Computed values

* fcc elemental iron (space group Fm$\bar{3}$m): r2SCAN (remark: doubtful: the cells may be in different spin or electronic states, so their differences needn't come from the stated change) shortest distance from Fe to its first shell of neighbours 2.579 Å
* MnFeCo$_3$PtNi$_2$ (space group P2/m): PBEsol shortest distance from Fe to its first shell of neighbours 2.499 Å, longest distance from Fe to its first shell of neighbours 2.542 Å